DFT results

three-coordinated nitrogen with a neighboring niobium atom in a 2 nm HfO2 dielectric with a 1.3 nm SiO2 underlayer by HSE06 trap levels in multiphonon rate equations with Poisson's equation => log₁₀(ΔVth/mV) -0.816